Calculated properties

NdAlSi₂ (space group P3̄m1, no. 164) was studied in GGA-PBEsol, where its density of states within about 0.2 eV of the Fermi energy equals 1.605 states/eV per atom, its spin polarization around the Fermi energy equals 80.77 % and its maximum atom-resolved spin moment equals 3.199 Bohr magnetons.
Within DFT-LDA, gold(III) chloride (AuCl₃) (space group P2₁/c, no. 14) ((001) in-plane biaxial strain of +1%) is found to have an electron band mass of 1.80 m_e.
Within PBEsol+DMFT, Cu₃Nb₂S₈ (space group P3̄m1, no. 164) is found to have a theoretical Eg of 0.00 eV.
Within optB88-vdW, Hf2VIn (space group P4/mmm) (+1% biaxial strain in the (001) plane, other dimensions held) is found to have a theoretical Eg of 0.00 eV.